Sr4NiRuO8 in Cmmm; r2SCAN+U; theoretical E_CBM − E_VBM in the gapped spin channel: 1.87 eV
TlRb2S2 in Cmc21, orthorhombic; r2SCAN+rVV10; formation energy: -0.94 eV/atom
La3BS6 in Cmc21, orthorhombic; r2SCAN; theoretical bandgap energy: 2.20 eV
Sn2PdMgSr in P4/nmm, tetragonal; r2SCAN; volume: 25.4 Å^3/atom